We ran r²SCAN on Al solute at the Σ5(210)[001] STGB in bcc W (substitutional at the most compressed W site, one solute per 0.90 nm²) (remark: this method missed its lab check) and found that its segregation energy ΔE_seg from a bulk W substitutional site (negative if bound) is -0.41 eV.